Simulation summary

Gd25Rh53 in P-3m1 was studied in r2SCAN meta-GGA, where its density equals 11.31 g/cm³, its energy above competing phases equals 2 meV/atom, its cohesive energy equals 5.69 eV/atom and its states at Fermi level equals 0.56 per eV per atom.
Sr3Po2Br2 in R-3m was studied in r2SCAN+rVV10, where its density equals 5.21 g/cm³, its energy above competing phases equals 38 meV/atom and its cohesive energy equals 3.96 eV/atom.
Within r2SCAN+U, Ni4SiO6 in Pmma is found to have a density of 5.70 g/cm³ and an energy above competing phases of 42 meV/atom.
Within HSE06+D3, Nd2SeS2 in Pnma is found to have a density of 6.10 g/cm³ and an energy above competing phases of -10 meV/atom.
Fe5Zn3Sb in I4/m was studied in r2SCAN meta-GGA, where its density equals 7.63 g/cm³, its energy above competing phases equals 150 meV/atom, its cohesive energy equals 3.24 eV/atom and its states at Fermi level equals 0.45 per eV per atom.
Within r2SCAN meta-GGA, Ca3Zn3Al10Te20 in P1 is found to have a density of 4.58 g/cm³ and a cohesive energy of 3.29 eV/atom.
Be2Sn2AsP3 in C2 was studied in r2SCAN meta-GGA, where its density equals 4.29 g/cm³, its energy above competing phases equals 6 meV/atom and its cohesive energy equals 3.67 eV/atom.
Within r2SCAN+rVV10, ordered Bi2Te0.5Se2.5 in P2/m is found to have a density of 7.52 g/cm³, an energy above competing phases of 28 meV/atom and a cohesive energy of 3.01 eV/atom.
Cr3Si-type V3Ge was studied in r2SCAN meta-GGA, where its density equals 7.05 g/cm³, its energy above competing phases equals -71 meV/atom, its cohesive energy equals 4.86 eV/atom and its states at Fermi level equals 1.31 per eV per atom.
Within r2SCAN+rVV10, Ba23YBiTh7S56 in Amm2 is found to have a density of 4.64 g/cm³, an energy above competing phases of 22 meV/atom and a cohesive energy of 5.07 eV/atom.
B7AsO12 in P31 was studied in r2SCAN meta-GGA, where its density equals 2.81 g/cm³, its energy above competing phases equals 11 meV/atom and its cohesive energy equals 6.39 eV/atom.
Mg6HgH12 in R-3 was studied in r2SCAN meta-GGA, where its density equals 2.61 g/cm³, its energy above competing phases equals 72 meV/atom and its cohesive energy equals 2.22 eV/atom.